Compound & Symmetry & Method & Remark & Ions' part of the Pockels coefficient (r41) [pm/V] & Ions' part of the Pockels coefficient (r63) [pm/V] & Ions' part of the Pockels coefficient (r13) [pm/V] & Ions' part of the Pockels coefficient (r51) [pm/V] \\
\hline
Al$_2$AuCuTe$_4$ & I$\bar{4}$ & r2SCAN and r2SCAN+rVV10 & signs depend on the cell's orientation & 0.79 & 0.48 & -0.10 & -0.14 \\